Simulation summary

Calculations on the band of the bend of OH bonded to Si (the higher in wavenumber of 2 such; one mode per cell) at the reacting site after the step O-SiH2I* + H2O → O-SiH2(OH)* + HI (earlier: SiH2I2 binds at O-H and loses I as HI) on low-cristobalite SiO2(101) (single-silanol coverage: 4.9 nm⁻²) (1.6 nm² supercell) with PBEsol (remark: not checked against measurements; the product may have lower forms) yield an infrared intensity (per cell, field normal to the surface) of 4.0 km/mol.